Q: What does PBE give for the (11-20) surface of TiNb3C2N2 [P-6m2] (6.1 Å film)?
A: The mean nearest-neighbour distance is 2.059 Å, the extent of the slab's atomic coordinates along the surface normal is 4.512 Å and the minimum distance between any two atoms is 1.938 Å.

Q: What does LDA give for a (110)-oriented surface of intermetallic WMo2 [#139] (11.1 Å thick film)?
A: The E_vac − EF is 4.8 eV.

Q: What does PBEsol give for a (010)-oriented surface of indium gallium nitride (InGa3N4) [#8] (4.9 Å thick film)?
A: The mean nearest-neighbour distance is 1.907 Å, the extent of the slab's atomic coordinates along the surface normal is 3.527 Å and the minimum distance between any two atoms is 1.846 Å.

Task: estimate the PBE result for a (001)-oriented surface of rock-salt lanthanum monotelluride [#225] (6.4 Å thick film).
Answer: computed band gap 0.0 eV
In experiments on bulk LaTe (NaCl type, Fm-3m), the band gap is 0 eV (a metal, no gap).

Q: What does optB86b-vdW give for a sheet of MoReS4 [Cm] (2 layers)?
A: The E_vac − EF is 4.6 eV.

Task: estimate the PBE result for NaKHCl [I-4m2].
Answer: mean atomic volume 25 A^3/atom

Q: What does r2SCAN give for a neutral P-on-Co antisite in CaCo2P2 [I4/mmm] (25-atom cell, from the pure elements)?
A: The defect formation enthalpy ΔHf is 3.3 eV.

Task: estimate the r2SCAN result for PdNiGe [Amm2].
Answer: electronic density of states near the Fermi level (within about 0.2 eV) 0.265 states/eV per atom

Q: What does vdW-DF-C09 give for a sheet of 1T-chromium ditelluride (5 ML)?
A: The E_vac − EF is 5.2 eV.

Q: What does PBEsol give for a (10-10)-oriented surface of aluminum nitride (AlN) (8.1 Å thick film)?
A: The ionisation energy is 5.7 eV.
In experiments on AlN (P63mc), the ionisation energy is 9.5 eV (air-exposed epitaxial film, unchanged after sputter and anneal, synchrotron ARUPS).

Q: What does PBE give for a (100)-oriented surface of palladium indium antimonide (Pd2InSb) [#51] (5.3 Å thick film)?
A: The computed band gap is 0.0 eV.

Task: estimate the PBE+D3(BJ) result for the neutral Te self-interstitial in BiSbSeTe2 [#160] (relative to the pure elements, supercell of 35 atoms).
Answer: defect formation enthalpy ΔHf 2.2 eV

Task: estimate the PET-OMat-S (machine-learned potential) result for HfTiNbVO8 [Pm].
Answer: mean atomic volume 12 A^3/atom

Q: What does PBE give for a substitutional Au impurity at the Ni site in α-nickel(II) sulfide [#194] (16.7% Au-doped)?
A: The electronic density of states near the Fermi level (within about 0.4 eV) is 0.732 states/eV per atom.

Task: estimate the PBEsol result for a neutral Li interstitial in lanthanum yttrium oxide (La5YO9) [#8] (relative to the pure elements, supercell of 30 atoms).
Answer: defect formation enthalpy ΔHf 1.8 eV

Q: What does r2SCAN give for a (110) film of TiO2 (about 12 Å thick)?
A: The computed min. direct gap is 2.677 eV.